DFT results

rutile TiO₂ with 2 In_Ti and 2 H_i per 8-f.u. cell, lowest arrangement found, stress-free, space group Pm, the ideal rutile cell's axes a ≤ b, single domain at 0 K and fixed strain | r2SCAN+rVV10 with PBEsol's Born charges and ε∞ (remark: this method missed its lab check; another form of the cell is lower in this method; the cell is polar, so this may be a frozen ferroelectric's response; undoped rutile TiO2 comes out much too soft) | mean static permittivity: 64.5 | static permittivity along a: 70.3 | static permittivity along b: 73.5 | static permittivity along c: 49.6
cubic Au (gold) (space group Fm-3m, #225), vacancy-assisted Ca migration, substitutional on the Au site, paired with V_Au | PBEsol on r2SCAN geometries (remark: not checked against measurements) | migration barrier (in all three dimensions): 0.58 eV | top of the highest hop in which the guest moves (above the lowest guest-vacancy pair): 0.35 eV | solute-vacancy binding energy (positive if they attract): 0.09 eV
isolated Al₂O₃(001) slab of 6 cation layers built from the θ phase (C2/m), 1 oxygen atoms added as peroxide on each side per 34 Å² cell, 2×1 in-plane supercell, Miller indices from a 11.8×2.9×5.6 Å cell | r2SCAN+rVV10 (remark: not checked against measurements) | energy change from the bare film (per O added as a peroxide, taking up O2, negative if favorable): -0.678 eV | change in ionisation energy from the bare film (from the bulk band edge, mean of both faces): -2.53 eV
Cl/Si₀.₅Ge₀.₅(100)-(2×1) at a coverage of 1 Cl per dimer atom, one impact of a neutral 25 eV Xe atom, 0° incidence, line of flight 0.53 Å from Cl located 2.0 Å above the top and 1.22 Å from Ge located at the top, surface temperature 0 K, depths relative to the host's highest atom, below positive | r2SCAN molecular dynamics (remark: one trajectory, not a mean) | distance from the projectile to its nearest atom (at 97.4 fs): 2.85 Å | distance from the projectile to its nearest atom (at 255.9 fs): 2.83 Å | distance from the projectile to its nearest atom (at 423.9 fs): 2.94 Å | distance from the projectile to its nearest atom (at 546.9 fs): 3.41 Å | distance from the projectile to its nearest atom (at 693.9 fs): 4.22 Å
extra O atom at an interstitial site near the amorphous HfO₂/amorphous Al₂O₃ interface, host a-Al₂O₃, depth from interface 2: 0.9 Å, bonded neighbors: 2 O at q = +2, 2 Al and 2 Hf at q = -2 | HSE06 (remark: one site in one model; a metastable level; includes a wider rearrangement of the stack; the defect moves or rebonds away from this site; not converged with the cell's size; this method missed its lab check) | transition level above valence band of amorphous Al2O3 (-1/-2): 1.19 eV | transition level below conduction band of amorphous Al2O3 (-1/-2): 4.25 eV
clean AlSb (110), reaction Zn(CH3)2(g) → ZnCH3* + CH3* (dissociative adsorption; ZnCH3 goes to the Sb atom and CH3 to the Al atom) at two bonded surface atoms (bare Al and bare Sb), 1.61 nm² slab cell | r2SCAN+rVV10 (remark: not checked against measurements) | adsorption energy before reaction (negative if bound): -1.11 eV | reaction energy (from the separated reactants to the product): -1.50 eV
gas-phase ligand exchange between Ga(CH₃)₃ and BBr₃ to form Ga(CH₃)₂Br and BBr₂CH₃ | ωB97M-V//ωB97X-D3(BJ) (remark: not checked against measurements) | reaction enthalpy at 298 K: -113.2 kJ/mol | Gibbs energy of reaction at 100 °C and 1 bar: -117.5 kJ/mol | Gibbs energy of reaction at 200 °C and 1 bar: -118.6 kJ/mol | Gibbs energy of reaction at 300 °C and 1 bar: -119.6 kJ/mol | Gibbs energy of reaction at 400 °C and 1 bar: -120.6 kJ/mol
the reaction SiH3N(CH3)2* → N(CH3)2* + SiH3* on Si-terminated IrSi(011) (axes b < a < c) precovered with 3.8 N(CH3)2 per nm², 1.57 nm² cell | harmonic transition-state theory on r2SCAN+rVV10//rev-vdW-DF2 (remark: the same calculation in rev-vdW-DF2 missed its lab check on clean surfaces' barriers; the layer rearranges into a higher form than its reference, and a lower one may exist; any barrier to entering the layer is left out; only an estimate, as no saddle converged; may be too fast, as any rise to the separated fragments isn't counted) | log10 of the reaction probability per collision from the gas (300 °C, if the layer doesn't block it): -0.8
α-quartz silica (space group P3₂21, #154), Sn at the Si position paired with Zr at the Si position, charge +1, spin 1/2, about C1 symmetry, nucleus: Sn with 4 O at 1.90 to 2.01 Å, part of the defect, 2.01 Å from the atom with the most spin | r2SCAN on HSE06 geometries | net spin on the atom (in its Voronoi cell): -0.009 electrons
first transition state in the aqueous cleavage of the Si-Si bond of Si(OH)3-SiH2PH2 (a cluster model of phosphorus-doped silicon) by HF, 3 further explicit waters, etchant at 1 mol/L, associative path; at this point: Si-F forms | ωB97M-V/SMD//B3LYP-D4 | Si-Si Wiberg bond order (bond to the leaving group): 0.88 | intrinsic atomic orbital charge on the central Si: 1.54 e | intrinsic atomic orbital charge on the leaving Si: 0.31 e | Si-F Wiberg bond order (forming bond): 0.20
amorphous InGaZnO_x (In/Ga/Zn molar ratio 2/1/3), O atom (neighbours Zn at 1.92 Å (which has 4 O), Zn at 2.01 Å (5 O), In at 2.03 Å (6 O), In at 2.54 Å (5 O)), sample 4, generated by quenching, no defect introduced, smeared by 1 eV, energy axis anchored to the peak position measured for ZnO | r2SCAN with half a core hole (remark: not checked against measurements; a learned potential made the glass) | peak cross-section of the O K-edge absorption (1st of 2 peaks): 1.09 Mb | peak cross-section of the O K-edge absorption (2nd of 2 peaks): 0.96 Mb
centrosymmetric orthorhombic (Pbcn) HfO₂ with Be dopants on 3.12% of the metal sites and dopant-compensating vacancies on 1.56% of the O sites, film constrained in plane to the (111) net of the polar phase, biaxially strained by +2%, own lowest-energy orientation, alloy modeled by one Hf₃₁BeO₆₃ SQS | r2SCAN+rVV10 (remark: not checked against measurements) | shortest edge of the pseudocubic cell: 5.000 Å | middle edge of the pseudocubic cell: 5.166 Å | longest edge of the pseudocubic cell: 5.526 Å
the reaction O2* → 2 O* on Ru(0001) precovered with 5.9 CO per nm², 1.02 nm² cell | optB88-vdW//rev-vdW-DF2 (remark: the same calculation in rev-vdW-DF2 missed its lab check on clean surfaces' barriers; any barrier to entering the layer is left out; no saddle, as the path falls straight to the products) | energy of the proposed path's top relative to the gas-phase reactant: -2.21 eV
Lu/Ta co-substituted rutile TiO₂ (1 Lu and 1 Ta per 16 f.u., each replacing one Ti), most stable of the configurations tested, unstressed, monoclinic Cm, axes as in ideal rutile with a ≤ b | r2SCAN+rVV10 (remark: not checked against measurements; the rutile cell can't hold a distortion that may lower it) | lattice constant a: 4.617 Å | lattice constant b: 4.617 Å | lattice constant c: 2.986 Å | volume per formula unit: 31.82 Å³ | largest deviation of a cell angle from 90°: 0.3 degrees
tetragonal tantalum nitride (Ta₄N₅) (space group I4/m, #87), hydrogen trapped by the nitrogen vacancy, lowest-energy N site, H coordinated to 5 Ta | PBEsol on rescaled r2SCAN geometries (remark: not checked against measurements) | binding energy of interstitial H to the vacancy (positive if they attract, without zero-point energy): 1.34 eV | binding energy of interstitial H to the vacancy (positive if they attract, with zero-point energy from r2SCAN): 1.49 eV
clean InSb (110), reaction H2S(g) → SH* + H* (dissociative adsorption; SH goes to the In atom and H to the Sb atom) at two bonded surface atoms (bare In and bare Sb), 1.80 nm² slab cell | r2SCAN+rVV10 | Bader charge of the reacting Sb atom at the transition state: -0.30 e | Bader charge of the reacting In atom at the transition state: 0.69 e | Bader charge of the reacting S atom at the transition state: -0.36 e | Bader charge of the reacting H atom at the transition state: -0.10 e
breakdown of SiCl₂CH₃ already adsorbed on tungsten (110) into CH₃* and SiCl₂* | harmonic transition-state theory on optB88-vdW//rev-vdW-DF2 (remark: the same calculation in rev-vdW-DF2 missed its lab check on barriers; only an estimate, as no saddle converged; further bonds break past the saddle) | log10 of the forward rate constant in s⁻¹ (200 °C): 2.1 | log10 of the forward rate constant in s⁻¹ (300 °C): 4.1 | log10 of the forward rate constant in s⁻¹ (400 °C): 5.4 | log10 of the backward rate constant in s⁻¹ (300 °C, per site at unit coverages): 4.7
beta-gallium oxide, Se at the O position, threefold-coordinated O site with two octahedral Ga neighbors, charge state +2, Se relaxed off-site, no free-carrier scattering, 1×10²⁰ defects/cm³, direction-averaged | r2SCAN + T-matrix and Boltzmann transport (remark: this method missed its lab check on dopants that give free carriers; the defect's scattering is probably a little low) | lattice thermal conductivity at 200 K: 19.1 W/(m K) | lattice thermal conductivity at 400 K: 10.3 W/(m K) | lattice thermal conductivity at 600 K: 7.22 W/(m K)
4H-SiC (space group P63mc), P on C's site next to vanadium (V, which isn't a vacancy) on Si's site, 4H polytype, charge 0, spin 1, on the quasi-cubic site of C and the quasi-cubic site of Si, about C3v symmetry, nucleus: Si with 4 C at 1.84 to 1.90 Å, 3.17 Å from the atom with the most spin, mean of 6 alike | DD-PBE0 on HSE06 geometries (remark: the isotropic part lacks core polarization) | isotropic ²⁹Si hyperfine coupling a: -6.60 MHz | axial ²⁹Si hyperfine coupling b (A∥ = a + 2b): -0.57 MHz
Si–N bond cleavage in Si(CH₃)₂(NH₂)-NHSiH₃ (a cluster model of SiCN) by aqueous F⁻ in the presence of NH₄⁺, 3 more waters included explicitly, 1 mol dm⁻³ etchant with its components already associated, proceeds associatively | ωB97M-V/SMD//B3LYP-D4 (remark: this method missed its lab check; the change with temperature is unreliable; ωB97M-V's Si-N barriers are far below those from measured etch rates) | Gibbs energy barrier at 80 °C (largest rise from the reactants or any minimum reached first): 77.3 kJ/mol | log10 of the Eyring rate per bond in s⁻¹ (80 °C, 1 mol/L of preassociated etchant): 1.4
hexagonal TaN (tantalum nitride) (space group P-62m, #189), vacancy-assisted Ca migration, substitutional on the Ta site, paired with V_Ta | r2SCAN (remark: not checked against measurements; may not be converged with the cell's size) | solute-vacancy binding energy (positive if they attract): -0.50 eV
nitrogen vacancy near the SiO₂/GaN(1-100) interface, 4.4 Å from the interface 1 plane, in GaN, coordinated to 4 Ga | HSE06 (remark: one site in one model) | net spin moment (charge state +1): 0.00 μB | shortest distance across the vacancy, Ga-Ga (charge state +1): 3.22 Å
tetragonal ordered Ga₀.₅Al₀.₅Sb (space group P-4m2, #115), Ta interstitial defect, atomically ordered alloy | r2SCAN+rVV10 with HSE06 band edges (remark: a lower state may be missing) | highest stable charge: 2 e | lowest stable charge: 0.00 e
amorphous In-Zn oxide (In:Zn = 1:2), O atom (bonded to 4 Zn; 2.92 Å from the defect) at interstitial H (charge -1; as H on metal; nearest metals Zn at 1.6 Å, Zn at 1.8 Å, Zn at 2.5 Å, In at 2.9 Å and Zn at 3.3 Å) | r2SCAN (remark: such values missed their lab check; a learned potential made the glass; usually not the lowest form at this charge) | quadrupole coupling C_Q of ¹⁷O: -1.55 MHz | field-gradient asymmetry η: 0.17